Computed values

With a mean-field microkinetic model on rev-vdW-DF2 (worse than guessing on published processes), we obtain for thermally activated ALD of Mo on molybdenum (321) with a MoO2(2,4-pentanedionate)2 half-cycle followed by the SiH4 half-cycle (doses: 10 Pa for 2 s then 100 Pa for 10 s, with 5 s purges, acac: acetylacetonate) (remark: this model missed its lab check; every site acts as a step edge in the model; the precursor already loosens a ligand as it lands; the model has no sink for the precursor's carbon, so any that stays limits growth; saturation is unsure, as dense layers rebuild the surface; no growth of Mo, with solid MoSi2 favoured; that may be false, as this functional puts deposition too far uphill) a net Mo atom uptake per ALD cycle at 300 °C of 0.00 atoms/nm² and a net Mo atom uptake per ALD cycle at 400 °C of 0.00 atoms/nm².
With a mean-field microkinetic model on optB88-vdW//rev-vdW-DF2 (worse than guessing on published processes), we obtain for MoCl4-then-SiH4 thermal ALD of MoSi2 on Mo/Si-terminated tetragonal MoSi2 (110) (doses: 10 Pa for 2 s then 100 Pa for 10 s, with 5 s purges) (remark: this model missed its lab check; self-limited growth; the amount may depend on the film's assumed reach) a net Mo atom uptake per ALD cycle at 300 °C of 22 atoms/nm², a net Si atom uptake per ALD cycle at 300 °C of 45 atoms/nm², a net Mo atom uptake per ALD cycle at 400 °C of 26 atoms/nm² and a net Si atom uptake per ALD cycle at 400 °C of 52 atoms/nm².